First-principles data

At the DFT-PBEsol level, NaSnIrH6 (space group P3m1, trigonal) (remark: doubtful: two programs disagree under PBEsol) shows a linear birefringence (e-ray index minus o-ray index) of -0.296.